BaMn2N2 (barium manganese nitride) in P2_1/c was studied in r2SCAN meta-GGA, where its net moment equals 0.00 μB/atom. CsTl2GaF6 (cesium thallium gallium fluoride) in P2_1/c was studied in HSE06 hybrid DFT, where its net moment equals 0.00 μB/atom.